Calculated properties

Crystal	Space group	Case	Functional	Remark	Result
gallium zinc oxide (amorphous, 1 Ga per 2 Zn)	-	O atom (bonded to 2 Ga and 2 Zn; 3.76 Å from the defect) at interstitial H (charge +1; as a hydroxyl; nearest metals Ga at 2.4 Å, Zn at 2.5 Å, Zn at 2.6 Å, Zn at 2.8 Å and Ga at 2.9 Å)	HSE06 on r2SCAN geometries	such values missed their lab check; a learned potential made the glass; includes a lasting rearrangement of the glass	¹⁷O quadrupole coupling constant (C_Q) -3.64 MHz
supported Bi_6 cluster on hydroxylated α-Al2O3(0001) at a bridging-OH density of 15.3 nm⁻²	-	without surface reaction	PBEsol	the same calculation in r2SCAN+rVV10 missed its lab check; the flat form isn't level	energy of the non-flat (heaped or upright) geometry referenced to the flat-lying geometry -1.69 eV
amorphous In-Ga-Zn-O (In:Ga:Zn = 5:1:6)	-	O atom (bonded to 2 In and 1 Zn; 3.85 Å from the defect) at an O vacancy holding one H (charge -1; as H on metal; the missing O was bonded to 3 In and 1 Zn; nearest metals Zn at 1.7 Å, In at 1.9 Å, In at 2.7 Å, Zn at 3.1 Å and In at 3.2 Å)	r2SCAN	not checked against measurements; a learned potential made the glass; metals trap two of the electrons, and in HSE06 such forms are almost never as stable as charge +1; without the cell's charged background, about 0.2 eV higher per unit of positive charge; with the core hole its sign may differ	O 1s binding energy shift in the initial-state approximation, relative to the O mean in the pristine film -0.62 eV; initial-state O 1s core-level shift (CLS) from the same atom's binding energy in the pristine structure -0.21 eV
ZrSiO4	I41/amd	O vacancy (VO), total spin moment of 0 μB in the +2 charge state and 1 μB in the +1 charge state	HSE06	one charge is never the lowest (negative U); such energies were too low in their lab check	vertical luminescence energy for conduction-band electron capture, initial defect charge +2 1.06 eV; optical ionization energy (vertical) for electron detrapping from charge +1 5.42 eV; vertical transition energy for radiative hole capture, initial charge state +1 1.04 eV; vertical optical ionization energy, hole to the valence band, initial charge state +2 5.40 eV